Calculated properties

[HSE06] LaOs2Al2B [P4/mmm] (remark: doubtful: it includes the strain energy of another functional's geometry): E_f = -0.64 eV/atom
[r²SCAN] IrPdZnGa [F-43m]: E_f = -0.49 eV/atom
[GGA-PBEsol] MnWPt10 [C2/m] (remark: not the ground state): E_f = -0.23 eV/atom
[SevenNet-l3i5 (machine-learned potential)] Ir6Zn3AlGa2 intermetallic [#71]: E_f = -0.43 eV/atom
[AM05] spinel In2O4Zn [#227] (remark: doubtful: it includes the strain energy of another functional's geometry): E_f = -1.50 eV/atom
[GGA-PBEsol] RuNiZn2 intermetallic [#123]: E_f = -0.06 eV/atom
[HSE06] CN2TaTi2 [#44]: E_f = -1.42 eV/atom
[GGA-PBEsol] zirconium gold germanide ZrAuGe2 [#129]: E_f = -0.51 eV/atom